Calculated properties

[BEEF-vdW] Au5Bi [P2/m]: E_form = 0.0 eV/atom
[r²SCAN+rVV10] Zr2PdSi2 [Immm] (remark: doubtful: it includes the strain energy of another functional's geometry): E_form = -1.0 eV/atom
[DFT-r2SCAN] Co4Ge [C2/c], ferromagnetically ordered: E_form = 0.0 eV/atom
[AM05] SrCu3InS4 [Ama2] (remark: doubtful: it includes the strain energy of another functional's geometry): E_form = -0.7 eV/atom
[MACE-MPA-0 (machine-learned potential)] Zn4S2SeTe [P3m1]: E_form = -0.7 eV/atom
[DFT (LDA)] SrTiNiAs2 [I-4m2]: E_form = -0.9 eV/atom
[MS0] HgSc4P4Te [R3m]: E_form = -1.0 eV/atom
[r²SCAN+rVV10] CaPdO3 [P6_3mc]: E_form = -1.5 eV/atom
[DFT-PBEsol] TiCuB [R-3m]: E_form = -0.4 eV/atom
[DFT-PBEsol] Sc4Ir3RhPt4Zn4 [P-43m]: E_form = -0.8 eV/atom
[BEEF-vdW] Zr4NiGaN2 [P-6m2]: E_form = -1.0 eV/atom
[DFT-PBEsol] Mn3Co3Pt2Ni2 [P4mm]: E_form = 0.0 eV/atom
[mBEEF] Pt2Ni3Al5 [P4/mmm] (remark: doubtful: it includes the strain energy of another functional's geometry): E_form = -0.9 eV/atom
[DFT (LDA)] TeAsBr [P2_1/m] (remark: doubtful: it includes the strain energy of another functional's geometry): E_form = -0.3 eV/atom
[r²SCAN-L] Mg3Nb2S8 [C2/m] (remark: doubtful: it includes the strain energy of another functional's geometry): E_form = -1.2 eV/atom
[DFT-r2SCAN] Mn4FeRu3Ni4In4 [P-43m]: E_form = -0.1 eV/atom
[vdW-DF-cx] CdOsBr6 [R-3]: E_form = -0.6 eV/atom
[r²SCAN+SOC] Cu2CdIn2Se5 [Cm] (remark: doubtful: it includes the strain energy of another functional's geometry): E_form = -0.6 eV/atom
[r²SCAN+SOC] MgZn3Te4 [P-43m]: E_form = -0.7 eV/atom
[DFT-HSE06] Ge7S5Se2 [C2/m] (remark: doubtful: it includes the strain energy of another functional's geometry): E_form = -0.1 eV/atom
[DFT-PBEsol] MoPdB2 [Pnma]: E_form = -0.3 eV/atom
[DFT-HSE06] Sn3Ge2Si3 [P3m1] (remark: doubtful: it includes the strain energy of another functional's geometry): E_form = 0.2 eV/atom
[DFT-r2SCAN] LaHfNbO6 [P312]: E_form = -3.6 eV/atom
[MACE-MPA-0 (machine-learned potential)] TaNb3C2N2 [P3m1]: E_form = -0.6 eV/atom
[DFT-PBEsol] RhCu7 [P-6m2]: E_form = 0.3 eV/atom
[BLYP] MnNiF6 [R-3] (remark: doubtful: it includes the strain energy of another functional's geometry): E_form = -2.2 eV/atom
[DFT-r2SCAN] Ag2MgSnS4 [I-42m]: E_form = -0.7 eV/atom
[DFT-r2SCAN] ScMnF5 [C2/c]: E_form = -3.6 eV/atom
[PET-OMAD-S (machine-learned potential)] In8N3As4P [P3m1]: E_form = 0.1 eV/atom
[DFT (LDA)] Ba2ZrPdO6 [Fm-3m]: E_form = -2.8 eV/atom
[LAK] MoPt3Co2 [P-6m2] (remark: doubtful: it includes the strain energy of another functional's geometry): E_form = -0.1 eV/atom
[DFT-HSE06] FrCrS2 [R-3m]: E_form = -1.0 eV/atom